DFT results

At the PET-MAD-S 1.6 (machine-learned potential) level, HfTi<sub>2</sub>Ga<sub>2</sub>(100) (space group P4/mbm) (10.8 Å thick) shows a specific surface energy of 2.24 J/m2.
At the HISS level, Pd<sub>7</sub>SnGe<sub>2</sub>(100) (space group I4/mmm) (6.0 Å thick) shows a work function of 4.64 eV.